Simulation summary

ScZnGa in P63/mmc
functional: r2SCAN
cell volume per atom: 17.3 Å3/atom